alpha-N (Pa-3): calculated and measured properties

### Lattice constant a
| source | value | notes |
|---|---|---|
| rev-vdW-DF2 | 5.503 Å | calculated |
| HSE06+D3 | 5.545 Å | calculated |
| measured | 5.67 Å | cubic, molecular centres on fcc lattice, 20 K |
| measured | 5.66 Å | α, 15 K |
| measured | 5.661 Å | α, below -237.6 C |

### Density
| source | value | notes |
|---|---|---|
| r²SCAN+rVV10 | 1.13 g/cm³ | calculated |
| HSE06+D3 | 1.091 g/cm³ | calculated |
| rev-vdW-DF2 | 1.117 g/cm³ | calculated |
| measured | 1.026 g/cm³ | solid, solid at low temperature |
| measured | 1.03 g/cm³ | cubic |
| measured | 1.035 g/cm³ | cubic, 4.35 K, X-ray |